First-principles data

compound	space group	system	functional	remark	heat of formation [eV atom⁻¹]	lab value
cubic Al1 Mn1 Ru1 Zr1	F-43m	-	RPA@PBEsol	doubtful: it includes the strain energy of another functional's geometry	-0.5	-
cubic Co1 Mg1 Mn1 Pt1	F-43m	-	r²SCAN+rVV10	-	-0.4	-
monoclinic Au3 Ni4	C2/m	-	PET-OMat-S (machine-learned potential)	-	0.1	-
orthorhombic Br3 Cl1 Ge1 Rb2	Immm	-	GGA-PBEsol	-	-1.4	-
triclinic Ag1 Au3 O4	P-1	P-1-type order, 46% pairs of dissimilar atoms	SevenNet-0 (machine-learned potential)	-	-0.1	-
rhombohedral Ca2 Rh3 V1	R-3m	-	GGA-PBEsol	-	-0.4	-
tetragonal Au3 Cu1 Zr2	P4mm	-	vdW-DF	doubtful: it includes the strain energy of another functional's geometry	-0.4	-
monoclinic Ag1 Ni4 Pt3	P2/m	-	PET-OMat-S (machine-learned potential)	-	0.0	-
hexagonal Fe3 Ge1 Te2	P63/mmc	-	r²SCAN+rVV10	-	-0.1	-
tetragonal Cd5 Mg2 O8 Zn1	P4mm	-	TM	doubtful: it includes the strain energy of another functional's geometry	-1.2	-
rhombohedral Hg3 Mg1 S4	R3m	-	GGA-PBEsol	-	-0.5	-
RbReO3Cl	P21/m	-	r²SCAN	-	-1.6	-
hexagonal Ge3 Pt7 Si1	P-6m2	-	SevenNet-l3i5 (machine-learned potential)	-	-0.4	-
tetragonal Ba1 H1 Mg1 Sb1	P4/nmm	-	GGA-PBEsol	-	-0.7	-
orthorhombic Cu2 V1	Immm	-	WC	doubtful: it includes the strain energy of another functional's geometry	0.1	-
MgGeO3	P4mm	-	DFT-LDA	doubtful: it includes the strain energy of another functional's geometry	-2.2	MgGeO3 (phase not stated): formation enthalpy -1208.3 kJ/mol, or -2.5046 eV/atom (298 K)